Computed values

Calculations on monoclinic CoIrSi2 (P21, no. 4) with DFT (PBEsol) yield a lowest zone-centre optic mode frequency (negative when imaginary) of 114.3 1/cm.
Calculations on orthorhombic NiFeF4 (Cmmm, no. 65) with DFT (PBEsol) yield a lowest zone-centre optic mode frequency (negative when imaginary) of 52.35 1/cm.
Calculations on In5P3As2 (R3m) with PET-MAD-S 1.6 (machine-learned potential) yield a lowest zone-centre optic mode frequency (negative when imaginary) of 34.37 1/cm.
With DFT (PBEsol), we obtain for Ti2AgCu (P4mm) a lowest zone-centre optic mode frequency (negative when imaginary) of 153.2 1/cm.
Calculations on rhombohedral GaScMgO4 (R3m, no. 160) with DFT (PBEsol) yield a lowest zone-centre optic mode frequency (negative when imaginary) of 119.3 1/cm, an orientationally averaged electronic relative permittivity ε_r,∞ of 3.984, an isotropically averaged refractive index n(λ → ∞) of 1.996 and a birefringence Δn (n_e − n_o) of -0.079.
With PET-OMat-S (machine-learned potential), we obtain for CoAl5 (P2/m) a lowest zone-centre optic mode frequency (negative when imaginary) of 99.71 1/cm.
Calculations on orthorhombic NbTaLi2O6 (Amm2, no. 38) with DFT (PBEsol) yield a lowest zone-centre optic mode frequency (negative when imaginary) of 63.96 1/cm.
Calculations on PdAuSn8 (C222) with DFT (PBE) yield a lowest zone-centre optic mode frequency (negative when imaginary) of 35.02 1/cm.
Calculations on trigonal WTaC (P3m1, no. 156) with DFT (PBEsol) yield a lowest zone-centre optic mode frequency (negative when imaginary) of 143.9 1/cm.
Calculations on monoclinic SnZnO3 (C2/m, no. 12) with DFT (PBE) yield a lowest zone-centre optic mode frequency (negative when imaginary) of 82.77 1/cm, an orientationally averaged electronic relative permittivity ε_r,∞ of 4.052 and an isotropically averaged refractive index n(λ → ∞) of 2.013.
Calculations on rhombohedral BiSnSbTe4 (R3m, no. 160) with DFT-LDA yield a lowest zone-centre optic mode frequency (negative when imaginary) of 35.52 1/cm.
With DFT (PBE), we obtain for rhombohedral Al2CuAg (R3m, no. 160) a lowest zone-centre optic mode frequency (negative when imaginary) of 75.12 1/cm.
With PET-OMat-S (machine-learned potential), we obtain for tetragonal SnNiAg2 (P4/nmm, no. 129) a lowest zone-centre optic mode frequency (negative when imaginary) of 51.69 1/cm.
Calculations on monoclinic NiMgTe4 (P21/c, no. 14) with PET-OMat-S (machine-learned potential) yield a lowest zone-centre optic mode frequency (negative when imaginary) of 49.99 1/cm.
With DFT (PBE), we obtain for orthorhombic ordered Zr0.5Ti0.5Si (Pmc21, no. 26) a lowest zone-centre optic mode frequency (negative when imaginary) of 141.2 1/cm.
Calculations on trigonal SnZnAs2 (P3m1, no. 156) with DFT (PBE) yield a lowest zone-centre optic mode frequency (negative when imaginary) of 40.98 1/cm.
Calculations on BaSrHf2O6 (I-42m) with MACE-MPA-0 (machine-learned potential) yield a lowest zone-centre optic mode frequency (negative when imaginary) of -40.85 1/cm.
Calculations on monoclinic Co4Fe (C2/m, no. 12) with SevenNet-0 (machine-learned potential) yield a lowest zone-centre optic mode frequency (negative when imaginary) of 133.0 1/cm.
Calculations on tetragonal BiAlW (I4mm, no. 107) with DFT (PBE) yield a lowest zone-centre optic mode frequency (negative when imaginary) of 113.0 1/cm.
Calculations on monoclinic Al6MoTi (C2/m, no. 12) with PET-OMAD-S (machine-learned potential) yield a lowest zone-centre optic mode frequency (negative when imaginary) of 163.5 1/cm.
Calculations on rhombohedral CdGeSe3 (R3m, no. 160) with rVV10 yield a lowest zone-centre optic mode frequency (negative when imaginary) of -32.53 1/cm.
Calculations on trigonal AlIn2PSb2 (P3m1, no. 156) with DFT (PBEsol) yield a lowest zone-centre optic mode frequency (negative when imaginary) of 26.94 1/cm.
Calculations on orthorhombic WVSi4 (Cmmm, no. 65) with PET-OMat-S (machine-learned potential) yield a lowest zone-centre optic mode frequency (negative when imaginary) of 174.5 1/cm.
With PET-MAD-S 1.6 (machine-learned potential), we obtain for rhombohedral ZrCdN2 (R-3m, no. 166) a lowest zone-centre optic mode frequency (negative when imaginary) of 90.92 1/cm.